Simulation summary

At the Meep, on r2SCAN with the gap of HSE06 level, Ca₃Zr₂O₇ in I4/mmm (gap: HSE06, wavelength: 190, period: 100, width: 30, height: 150) shows a wire-grid extinction ratio at 190 nm of 18.7 dB and a wire-grid transmittance at 190 nm of 20 %.